DFT results

compound & symmetry & method & result \\
\hline
orthorhombic NiNbSi & Cmcm & r²SCAN & shear modulus 135 GPa; Young's modulus 339 GPa \\
Pb3Se4 & P2 & r²SCAN+rVV10 & volume 29 Å³/atom \\